At the DFT-HSE06 level, interstitial H near the interface of nitrided SiO2 on 4H-SiC(11-20) (3.8 Å into the 4H-SiC from interface 2, bonded to 1 C + 1 Si at charge +1, bonded to 3 Si at charge -1) (remark: one site in one model; this method missed its lab check) shows a (+1/-1) charge transition level above the VBM of 4H-SiC of 1.81 eV, an E_CBM − ε(+1/-1) in 4H-SiC of 1.33 eV, a Fermi level above the amorphous SiO₂ VBM at which charge states +1 and -1 have equal formation energy of 4.40 eV and a thermodynamic transition level (+1/-1), energy below the conduction band minimum of amorphous SiO₂ of 3.07 eV.